Calculated properties

InAl3As2Sb2 (R3m), (11-20) surface, 6.4 Å film by r2SCAN+D3(BJ)-ATM -> ionisation energy 5.24 eV